Simulation summary

| compound | functional | remark | calculated band gap [eV] | experiment |
|---|---|---|---|---|
| hexagonal holmium oxide | HSEsol | not the ground state | 5.53 | Ho2O3 (Ia-3): band gap = 5.3 eV |